Task: estimate the HSE06 hybrid DFT result for a neutral Na-on-Mg antisite in KNaMg2P2 (P4mm, #99) (24-atom cell, from the pure elements) (remark: doubtful: it includes the strain energy of another functional's geometry).
Answer: defect formation enthalpy ΔHf 2.16 eV

Q: What does PET-OMat-S (machine-learned potential) give for a neutral Ag-on-Pt antisite (6-fold site) in Pt2AgSe3 (P-3m1) (36-atom cell, from the pure elements)?
A: The defect formation enthalpy ΔHf is 0.78 eV.

Q: What does r2SCAN meta-GGA give for a neutral W-site vacancy (site 1 of 2) in W2MoVTe8 (P3m1, #156) (36-atom cell, from the pure elements) (remark: doubtful: it includes the strain energy of another functional's geometry)?
A: The defect formation enthalpy ΔHf is 3.10 eV.

Task: estimate the BEEF-vdW result for a neutral native O interstitial in MgSc2MoO6 (R3, #146) (40-atom cell, from the pure elements) (remark: doubtful: it includes the strain energy of another functional's geometry).
Answer: defect formation enthalpy ΔHf -0.85 eV

Q: What does r2SCAN meta-GGA give for a neutral Cu-on-Pd antisite (site 6 of 7) in Pd14CuBi (Amm2, #38) (32-atom cell, from the pure elements)?
A: The defect formation enthalpy ΔHf is 0.10 eV.

Q: What does MACE-MPA-0 (machine-learned potential) give for a neutral Al-on-As antisite (site 2 of 3) in Al7P2As5 (I-4m2, #119) (70-atom cell, from the pure elements)?
A: The defect formation enthalpy ΔHf is 2.58 eV.

Task: estimate the DFT (PBEsol) result for a neutral Ti vacancy in Ti2NbCN2 (I4/mmm) (30-atom cell, from the pure elements).
Answer: defect formation enthalpy ΔHf 3.80 eV

Task: estimate the HSE06 hybrid DFT result for a neutral As-site vacancy in AgNi2AsO6 (R3, #146) (40-atom cell, from the pure elements) (remark: doubtful).
Answer: defect formation enthalpy ΔHf 9.75 eV

Task: estimate the HSE06 hybrid DFT result for a neutral Cl-site vacancy in Rb2ThCl2I4 (C2/m, #12) (36-atom cell, from the pure elements) (remark: doubtful: it includes the strain energy of another functional's geometry).
Answer: defect formation enthalpy ΔHf 4.37 eV

Q: What does BEEF-vdW give for a neutral Ga-on-In antisite (site 1 of 2) in In2Ga3BAs6 (Pmm2) (24-atom cell, from the pure elements) (remark: doubtful: it includes the strain energy of another functional's geometry)?
A: The defect formation enthalpy ΔHf is -0.66 eV.

Task: estimate the optB86b-vdW result for a neutral Se-site vacancy in a sheet of WMoS3Se (36-atom cell, from the pure elements) (remark: doubtful: it includes the strain energy of another functional's geometry).
Answer: defect formation enthalpy ΔHf 2.40 eV

Q: What does MACE-MPA-0 (machine-learned potential) give for a neutral Ga-on-In antisite (site 1 of 2) in ScIn2GaO6 (Cm, #8) (30-atom cell, from the pure elements)?
A: The defect formation enthalpy ΔHf is -0.58 eV.